{"formula": "C3 Ta1 Ti2", "sg": "P3̄m1", "case": "C-site P (next to 3 Ta and 3 Ti), substituted fraction x = 1/12", "xc": "HSE06", "substitutional energy [eV]": 1.8}